Calculated properties

Q: What does r2SCAN on r2SCAN+rVV10 geometries give for a surface N atom (bonded to 3 Si, and to Zn of the adsorbate; 1.7 Å below the adsorbate-free surface's top heavy atom) beside reacted ZnEt2 (split into C2H5Zn (on N and Si) and C2H5 (on Si)) on clean β-Si3N4(0001) surface (adsorbed at a surface density of 0.67 × 10¹⁴ per cm²) (remark: the surface is metastable, as it has a lower form; other products may be lower)?
A: The atoms-in-molecules (AIM) charge on N in the ground state is -2.26 e and the net Bader charge of the core-ionized nitrogen atom, core-hole charge included is -1.72 e.

Q: What does r2SCAN on r2SCAN+rVV10 geometries give for an N atom (in C6H18HfN3; bonded to 2 C and Hf; one of 3 alike) of the adsorbed product of the step Si-H* + Hf(NMe2)4 → Si-Hf(NMe2)3* + HNMe2 on Si-face 4H-SiC(0001) with 1 ML of H in on-top sites (adsorbed at a surface density of 1.02 × 10¹⁴ per cm²) (remark: the product may have lower forms)?
A: The atoms-in-molecules (AIM) charge on N in the ground state is -1.28 e, the net Bader charge of the core-ionized nitrogen atom, core-hole charge included is -1.19 e and the gain in QTAIM electron population of the adsorbate due to the core hole (exaggerates the charge transfer) is 0.20.

Task: estimate the r2SCAN on r2SCAN+rVV10 geometries result for an N atom (in C4H14HfN3; bonded to 2 C and Hf; one of 2 alike) of the adsorbed product of the step O-Hf(C5H5)(NMe2)2* + NH3 → O-Hf(NH2)(NMe2)2* + CpH (earlier: HfCp(NMe2)3 binds at O-H and loses NMe2 as HNMe2) on (101) surface of α-cristobalite SiO2 with a single-silanol density of 4.9 nm⁻² (adsorbed at a surface density of 0.61 × 10¹⁴ per cm²) (remark: the product may have lower forms).
Answer: atoms-in-molecules (AIM) charge on N in the ground state -1.29 e, net Bader charge of the core-ionized nitrogen atom, core-hole charge included -1.20 e, gain in QTAIM electron population of the adsorbate due to the core hole (exaggerates the charge transfer) 0.11 and range of initial-state N 1s core-level shifts among like atoms (max − min) 0.11 eV

Task: estimate the r²SCAN result for an oxygen atom occupying a nitrogen lattice site paired with a nitrogen monovacancy in 2H-AlN (charge -2, atom: N with 4 Al at 1.83 to 1.91 Å, 3.2 Å from the defect).
Answer: QTAIM atomic charge of N in the ground state -2.43 e and change in N Bader charge relative to the perfect crystal -0.03 e

Q: What does r2SCAN on r2SCAN+rVV10 geometries give for an N atom (bonded to H, C and N) of gaseous benzotriazole (free molecule)?
A: The atoms-in-molecules (AIM) charge on N in the ground state is -0.89 e and the net Bader charge of the core-ionized nitrogen atom, core-hole charge included is -0.93 e.

Q: What does r2SCAN on r2SCAN+rVV10 geometries give for an N atom (in H5N2, which has no bond to the surface; bonded to 3 H and N; donating 2 H bonds to O) of reacted N2H4 (turned into H5N2 (with H from the slab, with no bond to the surface)) on O-terminated TiN(111) (1 ML of O on the sites of the next N layer, with H on one third of the O atoms) (adsorbed at a surface density of 1.08 × 10¹⁴ per cm²) (remark: an idealized termination; other products may be lower)?
A: The atoms-in-molecules (AIM) charge on N in the ground state is -0.89 e.

Q: What does r²SCAN give for a gallium monovacancy paired with a nitrogen monovacancy in alpha-GaN (charge 0, atom: N with 3 Ga at 1.85 to 1.86 Å, 2.1 Å from the defect)?
A: The QTAIM atomic charge of N in the ground state is -1.57 e and the change in N Bader charge relative to the perfect crystal is 0.04 e.

Q: What does r²SCAN give for migration of the nitrogen interstitial in NiSi (Pnma) (highest saddle point along the three-dimensional migration path, N adjacent to 2 Si and 2 Ni)?
A: The partial charge on nitrogen from Bader analysis is -2.00 e and the nitrogen atomic volume V from Bader partitioning is 11.0 Å3.

Q: What does r2SCAN on r2SCAN+rVV10 geometries give for an N atom (in N2; bonded to N, and to Rh of the surface) of reacted N2O (split into N2 (on Rh) and O (on Rh)) on bare Rh(111) (coverage 1.01 per nm²) (remark: other products may be lower)?
A: The atoms-in-molecules (AIM) charge on N in the ground state is -0.54 e, the net Bader charge of the core-ionized nitrogen atom, core-hole charge included is -0.77 e and the gain in QTAIM electron population of the adsorbate due to the core hole (exaggerates the charge transfer) is 0.91.

Task: estimate the r2SCAN on r2SCAN+rVV10 geometries result for an N atom (in N2; bonded to N) of reacted N2O (split into N2 (on Ru) and O (on Ru)) on uncovered (0001) face of ruthenium (adsorbed at a surface density of 0.99 × 10¹⁴ per cm²) (remark: other products may be lower).
Answer: atoms-in-molecules (AIM) charge on N in the ground state 0.34 e, net Bader charge of the core-ionized nitrogen atom, core-hole charge included -0.65 e and gain in QTAIM electron population of the adsorbate due to the core hole (exaggerates the charge transfer) 1.00

Q: What does r2SCAN on r2SCAN+rVV10 geometries give for an N atom (in C6H18HfN3; bonded to 2 C and Hf, and to Zr of the surface; one of 2 alike) of the adsorbed product of the step O-H* + Hf(NMe2)4 → O-Hf(NMe2)3* + HNMe2 on hydroxylated monoclinic ZrO2(-111), with 4.5 bridging OH per nm² (coverage 0.75 per nm²) (remark: the product may have lower forms)?
A: The atoms-in-molecules (AIM) charge on N in the ground state is -1.32 e, the net Bader charge of the core-ionized nitrogen atom, core-hole charge included is -1.22 e, the gain in QTAIM electron population of the adsorbate due to the core hole (exaggerates the charge transfer) is 0.22 and the range of initial-state N 1s core-level shifts among like atoms (max − min) is 0.17 eV.

Task: estimate the r2SCAN on r2SCAN+rVV10 geometries result for an N atom (bonded to 2 C) of gaseous N,N'-diisopropyl-N'',N''-dimethylguanidine (Hguan) (isolated molecule).
Answer: atoms-in-molecules (AIM) charge on N in the ground state -1.30 e and net Bader charge of the core-ionized nitrogen atom, core-hole charge included -1.18 e

Q: What does r2SCAN on r2SCAN+rVV10 geometries give for an N atom (bonded to 2 C and Ti; one of 2 alike) of intact adsorbed Ti(NMe2)4 on pristine NiAl (110) facet (adsorbed at a surface density of 1.08 × 10¹⁴ per cm²) (remark: the hole is probably overscreened in this small cell)?
A: The net Bader charge of the core-ionized nitrogen atom, core-hole charge included is -1.17 e and the gain in QTAIM electron population of the adsorbate due to the core hole (exaggerates the charge transfer) is 0.76.

Task: estimate the r2SCAN on r2SCAN+rVV10 geometries result for an N atom (in C6H18N3Ti; bonded to 2 C and Ti; one of 3 alike) of the adsorbed product of the step Ti(NMe2)4 → Ti(NMe2)3* + NMe2* on bare Cu(111) (coverage 1.14 per nm²) (remark: the product may have lower forms).
Answer: atoms-in-molecules (AIM) charge on N in the ground state -1.24 e, net Bader charge of the core-ionized nitrogen atom, core-hole charge included -1.19 e and gain in QTAIM electron population of the adsorbate due to the core hole (exaggerates the charge transfer) 0.67

Q: What does r2SCAN on r2SCAN+rVV10 geometries give for an N atom (in C4H12N2Sn; bonded to 2 C and Sn, and to Mo of the surface) of reacted Sn(NMe2)4 (split into C4H12N2Sn (on Mo) and 2 × C2H6N (on Mo)) on uncovered (110) face of molybdenum (adsorbed at a surface density of 0.89 × 10¹⁴ per cm²) (remark: other products may be lower)?
A: The atoms-in-molecules (AIM) charge on N in the ground state is -1.26 e, the net Bader charge of the core-ionized nitrogen atom, core-hole charge included is -1.21 e and the gain in QTAIM electron population of the adsorbate due to the core hole (exaggerates the charge transfer) is 0.69.

Task: estimate the r2SCAN on r2SCAN+rVV10 geometries result for an N atom (bonded to 3 F, and to Hf of the surface) of intact adsorbed NF3 on OH-terminated m-HfO2(-111) (terminal OH: 2.3 nm⁻², bridging OH: 2.3 nm⁻²) (adsorbed at a surface density of 0.76 × 10¹⁴ per cm²) (remark: at best metastable, as a reacted form is lower; less sure, as electrons probably drifted into a level that the hole pulls down).
Answer: net Bader charge of the core-ionized nitrogen atom, core-hole charge included 0.50 e and gain in QTAIM electron population of the adsorbate due to the core hole (exaggerates the charge transfer) 0.45